Calculated properties

clean anatase TiO$_2$(101) surface, O atom (bonded to Mo) of intact adsorbed MoOCl4, adsorbed at an areal density of 0.86/nm²; r2SCAN+rVV10 (remark: partly dissociated, with a bond stretched by over 18%; at best metastable, as a reacted form is lower); bond length O-Mo: 1.66 Å; height above the adsorbate-free surface's top heavy atom: 2.2 Å
0.5 ML O(3-fold hollow)/Mo(110)-(2×1), O atom (bonded to Mo, and to 3 Mo of the surface) of intact adsorbed MoOCl4, adsorbed at an areal density of 0.89/nm²; r2SCAN+rVV10 (remark: partly dissociated, with a bond stretched by over 18%; at best metastable, as a reacted form is lower); bond length O-Mo: 2.06 Å; shortest bond length O-Mo (to the surface): 2.05 Å; longest bond length O-Mo (to the surface): 2.22 Å; height above the adsorbate-free surface's top heavy atom: 0.2 Å